{"formula": "Mo2WSe6", "sg": "Cm", "case": "at 1 GPa", "xc": "M06-SX", "calculated band gap [eV]": 1.58}
{"formula": "PtGaGe", "sg": "No. 216", "xc": "DFT-LDA", "energy of formation [eV per atom]": -0.51}
{"formula": "GaAl2N2Sb", "sg": "No. 119", "xc": "DFT (r2SCAN)", "volume [Å³ per atom]": 15.9}
{"formula": "Ca2CuNiGe2", "sg": "P-4m2", "xc": "hybrid DFT (HSE06)", "volume [Å³ per atom]": 19.8}
{"formula": "Ag2SnTeO6", "sg": "No. 146", "xc": "hybrid DFT (HSE06)", "density [g/cm³]": 6.594, "mean distance to the nearest neighbour [Å]": 2.038, "lattice constant a [Å]": 5.368, "lattice constant c [Å]": 16.89, "mean distance from the Sn site to its 6 nearest neighbours [Å]": 2.069}
{"formula": "CsKH2", "sg": "R3m", "xc": "MACE-MPA-0 (machine-learned potential)", "remark": "without LO-TO splitting", "top optical phonon [cm⁻¹]": 795}
{"formula": "Mg2V4CN", "sg": "No. 164", "xc": "MACE-MPA-0 (machine-learned potential)", "shear modulus (Hill average) [GPa]": 57.03, "Young's modulus (Hill average) [GPa]": 147.6, "elastic constant C11 [GPa]": 204.6, "elastic constant C12 [GPa]": 76.93, "elastic constant C13 [GPa]": 81.07, "elastic constant C33 [GPa]": 187.6}
{"formula": "MgYScNi2", "sg": "No. 119", "xc": "DFT (r2SCAN)", "density [g/cm³]": 4.839, "mean distance to the nearest neighbour [Å]": 2.587, "lattice constant a [Å]": 4.100, "lattice constant c [Å]": 11.25, "mean distance from the Ni site to its 5 nearest neighbours [Å]": 2.574}